Simulation summary

Within PBEsol on HSE06 geometries, a zinc-on-gallium antisite defect (Zn_Ga) in InGaZnO4 (P2/m, #10) (Ga and Zn ordered in rows, charge +1, spin 1, about Cs symmetry, nucleus: In with 6 O at 2.15 to 2.23 Å, 4.66 Å from the atom with the most spin) is found to have a quadrupolar coupling constant C_Q of ¹¹⁵In of 175 MHz and a local spin population from Voronoi analysis of 0.000 electrons. Within PBEsol on HSE06 geometries, the zinc-vacancy pair (Zn_In–V_In) in bixbyite In2O3 (charge -1, spin 1/2, on the In site with 6 O at a mean 2.18 Å and the In site with 6 O at a mean 2.19 Å, about C1 symmetry, nucleus: In with 5 O at 2.09 to 2.20 Å, 3.36 Å from the atom with the most spin) is found to have a quadrupolar coupling constant C_Q of ¹¹⁵In of 296 MHz and a local spin population from Voronoi analysis of 0.001 electrons.